DFT results

Within r2SCAN, CaZnSeS in P3m1, trigonal is found to have an energy of formation of -1.44 eV per atom.
EuSnI4 in P2/c, monoclinic was studied in r2SCAN, where its energy of formation equals -1.17 eV per atom.
PbCuAsS3 in Pmn21, orthorhombic was studied in r²SCAN+rVV10, where its energy of formation equals -0.40 eV per atom.
Nb2Te2Se in C2/m was studied in LDA, where its energy of formation equals -0.64 eV per atom.